First-principles data

cubic FeNi3Se4 (space group P-43m, cubic) was studied in r2SCAN, where its Ni 3d projected DOS at the Fermi level (states/eV per Ni atom) equals 0.81, its Fe 3d projected DOS at the Fermi level (states/eV per Fe atom) equals 0.20 and its Se 4p projected DOS at the Fermi level (states/eV per Se atom) equals 0.34. Within r2SCAN+rVV10, Ba3Ag2Zn2P4 (space group P-3m1) is found to have a Ba 5d projected DOS at the Fermi level (states/eV per Ba atom) of 0.014, an Ag 4d projected DOS at the Fermi level (states/eV per Ag atom) of 0.016, a Zn 3d projected DOS at the Fermi level (states/eV per Zn atom) of 0.00 and a P 3p projected DOS at the Fermi level (states/eV per P atom) of 0.036. cubic Co7Ti4Ge6 (space group Im-3m, cubic) was studied in r2SCAN, where its Ti 3d projected DOS at the Fermi level (states/eV per Ti atom) equals 0.84, its Co 3d projected DOS at the Fermi level (states/eV per Co atom) equals 0.60, its Ge 4s projected DOS at the Fermi level (states/eV per Ge atom) equals 0.012 and its Ge 4p projected DOS at the Fermi level (states/eV per Ge atom) equals 0.094. Within r2SCAN, rhombohedral SnNi8Y3 (space group R3m, rhombohedral) is found to have an Y 4d projected DOS at the Fermi level (states/eV per Y atom) of 0.47, a Ni 3d projected DOS at the Fermi level (states/eV per Ni atom) of 0.76, a Sn 5s projected DOS at the Fermi level (states/eV per Sn atom) of 0.034 and a Sn 5p projected DOS at the Fermi level (states/eV per Sn atom) of 0.65. Within r2SCAN, Ca2PtAu2 (space group C2/m) is found to have a Ca 3d projected DOS at the Fermi level (states/eV per Ca atom) of 0.20, a Pt 5d projected DOS at the Fermi level (states/eV per Pt atom) of 0.16 and an Au 5d projected DOS at the Fermi level (states/eV per Au atom) of 0.044. tetragonal PtFe2 (space group I41/amd, tetragonal) was studied in r2SCAN, where its Fe 3d projected DOS at the Fermi level (states/eV per Fe atom) equals 0.69 and its Pt 5d projected DOS at the Fermi level (states/eV per Pt atom) equals 0.22. Within r2SCAN, tetragonal Au2AgCa5 (space group I4/mcm, tetragonal) is found to have a Ca 3d projected DOS at the Fermi level (states/eV per Ca atom) of 0.50, an Ag 4d projected DOS at the Fermi level (states/eV per Ag atom) of 0.029 and an Au 5d projected DOS at the Fermi level (states/eV per Au atom) of 0.036. tetragonal PtRh2Co (space group P4/mmm, tetragonal) was studied in r2SCAN, where its Co 3d projected DOS at the Fermi level (states/eV per Co atom) equals 0.72, its Rh 4d projected DOS at the Fermi level (states/eV per Rh atom) equals 0.87 and its Pt 5d projected DOS at the Fermi level (states/eV per Pt atom) equals 0.49.